Simulation summary

crystal & theory & remark & distance to the nearest Cr atom (at its lowest site) [Å] & height above the clean surface's outermost atom (at its lowest site) [Å] & Bader charge (at its lowest site) [e] & magnitude of its Hirshfeld spin moment (at its lowest site) [μB] \\
\hline
single W adatom on Ta(110) with Cr in a quarter of its top layer & PBEsol & the added element's arrangement is assumed & 2.20 & 1.50 & -0.52 & 0.01 \\